DFT results

| Compound | Space group | Case | experiment | Functional | Remark | Theoretical energy gap [eV] |
|---|---|---|---|---|---|---|
| (11-20) Sr$_2$LaTe$_3$ surface | P-3m1 | 9.2 Å film | - | HSE06 | - | 0.0 |
| TiTaNbRh | F-43m | - | - | HSEsol | - | 0.0 |
| (10-10) AuCoS$_2$ surface | R-3m | 5.7 Å film | - | HSE06 | - | 0.0 |
| InAl4As3Sb2 | C2 | (100) surface, 18.8 Å film | - | HSEsol | - | 1.2 |
| (010) SrMnZrN$_3$ surface | P2$_1$/m | 9.9 Å film | - | PBEsol | doubtful: the gap is so narrow that the bands may be crossed or inverted | 0.1 |
| (110) Sr$_5$N$_2$Se$_2$ surface | C2/m | 9.2 Å film | - | HSE06 | - | 1.5 |
| tin monoarsenide (SnAs) | R3m | 2D slab, 3 layers | - | HSEsol+SOC | - | 0.5 |
| Mg2Cd3SeTe4 | R3m | (11-20) surface, 4.5 Å film | - | HSE12 | - | 3.3 |
| HfNb$_6$Mo$_2$ | - | (001) surface slab, about 9 Å thick (on the ordered crystal's own axes), with Ta for the outermost Nb | - | HSEsol+SOC | - | 0.0 |
| (100) FeRhCu$_2$ surface | I-4m2 | 7.3 Å film | - | HSEsol | - | 0.0 |
| (110) Hf$_4$ZrC$_5$ surface | I4/mmm | 4.6 Å film | - | r2SCAN | - | 0.0 |
| zirconium monotelluride (ZrTe) | P4/nmm | 2D slab, 2 layers | - | HSE06+D3(BJ) | - | 0.0 |
| wurtzite aluminium arsenide | - | - | AlAs (zinc blende, F-43m): band gap 2.2 eV (300 K) | HISS | - | 2.7 |
| ScAu2Zn2Ga | P-3m1 | - | - | PBEsol | - | 0.0 |
| Y6As5Bi | C2/m | (010) surface, 12.4 Å film | - | PBEsol | - | 0.0 |
| SnHg3Se4 | I-42m | (100) surface, 9.4 Å film | - | WC | - | 0.0 |